First-principles data

r²SCAN+rVV10 predicts that Sc4Sb3 [I-43d] has an E_surf for the lowest-energy termination of the most easily formed face of 0.96 J m-2 and a WF of the most easily formed facet in its most stable termination of 3.91 eV.

DFT-r2SCAN gives Cu2HgSnSe3S [Cm] an atomic volume of 23.8 Å³ per atom.

DFT-r2SCAN predicts that Pr3CdN [Pm-3m] (remark: 4f moments left out) has a net magnetic moment μ of 0.00 μ_B/atom.

r²SCAN+rVV10 predicts that a neutral Te vacancy in RhTe2 [Pa-3] has a vacancy-induced change in total magnetic moment of 0.00 μ_B.

DFT-r2SCAN gives CaThV2O8 [I-4m2] a formation energy of -3.25 eV atom⁻¹.

rev-vdW-DF2 predicts that HgAsI [P21/m] has an atomic volume of 32.1 Å³ per atom.

vdW-DF3-opt2 gives Tb2NCl2 [P-3m1] a mass per unit volume of 6.56 g/cc, an E_compound − E_competing phases of -56 meV per atom and a D(EF) of 0.24 per eV per atom.

DD-r²SCANH with spin-orbit coupling predicts that Ge3As2P [C2/m] has an Eg^dir − Eg (DD-r2SCANH) of 0.10 eV.

DFT-HSE06 predicts that tetragonal barium dioxide [I4/mmm] has a calculated minimum direct band gap of 3.72 eV, a calculated Eg (with SOC) of 3.71 eV, a mass per unit volume of 5.66 g/cc and an E_compound − E_competing phases of -205 meV per atom. Experiment gives BaO2 (I4/mmm) a density of 5.43 g/cm³ (tetragonal).

DFT-r2SCAN predicts that the Ag2CuPSe4 (001) surface [I-4] (remark: may be polar) has a surface energy γ of 0.79 J m-2.

DFT-r2SCAN predicts that MnSiB [P21/m] (remark: the magnetic order is undecided) has a highest magnetic moment on any atom of 0.58 μ_B, a saturation magnetic polarisation Js of 0.00 T, an abs((N_↑ − N_↓)/(N_↑ + N_↓)) at EF of 0.00 % and an E(lowest non-FM order) − E(FM) of -4 meV per magnetic atom.

DFT-r2SCAN predicts that tetrasodium silicate (Na4SiO4) [P-1] has a shear modulus of 35 GPa and a modulus of elasticity of 89 GPa.

DFT-HSE06 predicts that wadeite-type Rb2SnSi3O9 has a calculated Eg of 6.03 eV.

r²SCAN+rVV10 gives CuAl3P2Se2 [P-4m2] a net magnetic moment μ of 0.00 μ_B/atom.

the study of doping limits (r²SCAN, against HSE06's band edges) gives KPrTiO4 [P-421m] a p-type doping limit above the VBM of 1.38 eV.

DFT-r2SCAN predicts that Ag7CuCr8Zr8S32 [Fmm2] has a mass per unit volume of 4.35 g/cc, an E_compound − E_competing phases of 7 meV per atom and an atomization energy per atom of 4.62 eV atom⁻¹.